First-principles data

Calculations on Bi<sub>3</sub>Ga<sub>3</sub>Zr<sub>10</sub> in P-62m with r2SCAN yield a density of states N(E) averaged over approximately E<sub>F</sub> ± 0.4 eV of 0.588 states/eV per atom. With HSE06, we obtain for a neutral Ca-on-La antisite in Ca2La2Ru in P4/mmm (30-atom cell) a density of states N(E) averaged over approximately E<sub>F</sub> ± 0.4 eV of 0.729 states/eV per atom. Calculations on Pt<sub>2</sub>WMoNbSi<sub>6</sub> in Cm with r2SCAN yield a compression modulus of 196 GPa. Calculations on V<sub>Ba</sub><sup>0</sup> in AgIrBa<sub>2</sub>N in P4/mmm (supercell size: 30 atoms, reference: pure elements) with optB88-vdW (remark: doubtful: it includes the strain energy of another functional's geometry) yield a defect formation energy of 2.47 eV. With PET-OMAD-S (machine-learned potential), we obtain for V<sub>La</sub><sup>0</sup> in GaZn<sub>3</sub>La<sub>2</sub>Ge<sub>4</sub> in P-4m2 (supercell size: 30 atoms, reference: pure elements) (remark: doubtful: it relaxed to a cell whose proportions differ from the given one's by over 8%) a defect formation energy of 2.46 eV. Calculations on Mo<sub>5</sub>Nb(010) in C2/m (6.7 Å slab) with WC (remark: doubtful) yield a density of states N(E) averaged over approximately E<sub>F</sub> ± 0.2 eV of 1.008 states/eV per atom. With LDA, we obtain for B1 YS a density of states N(E) averaged over approximately E<sub>F</sub> ± 0.4 eV of 0.469 states/eV per atom. With HSE06, we obtain for Mo<sub>5</sub>WNb<sub>4</sub> in P4/mmm (remark: doubtful: it includes the strain energy of another functional's geometry) an enthalpy of formation of -0.12 eV atom⁻¹. Calculations on a neutral C vacancy in V3C2 in R-3c (40-atom cell, V-rich) with LDA (remark: doubtful: it includes the strain energy of another functional's geometry) yield a defect formation energy of 0.26 eV. With PBEsol, we obtain for ZnCuBa<sub>2</sub> in P6<sub>3</sub>/mmc a mean atomic volume of 35.3 A^3/atom. Calculations on the (001) surface of RhGa4 in P-421c (6.5 Å film) with HSE06 yield a work function φ of 4.47 eV. Calculations on V<sub>O</sub><sup>0</sup> in CuY<sub>3</sub>O in Cmcm (supercell size: 30 atoms, reference: pure elements) with r2SCAN+rVV10 yield a defect formation energy of 6.69 eV. With LDA, we obtain for GaFeMn<sub>2</sub>(110) in Fm-3m (6.1 Å slab) a work function φ of 4.43 eV. With PBEsol, we obtain for CrSn4Se8 in R-3m a density of states N(E) averaged over approximately E<sub>F</sub> ± 0.4 eV of 0.278 states/eV per atom, a spin polarization near the Fermi level of 5.74 % and a maximum spin magnetic moment on a single atom of 2.716 Bohr magnetons. With HSE06+D3, we obtain for Bi<sub>5</sub>SbSe<sub>2</sub>Te<sub>7</sub> in Cm a mean atomic volume of 32.9 A^3/atom. With r2SCAN, we obtain for GaZr<sub>3</sub>Hf<sub>3</sub>Sb<sub>2</sub> in P-62m a mean atomic volume of 21.5 A^3/atom.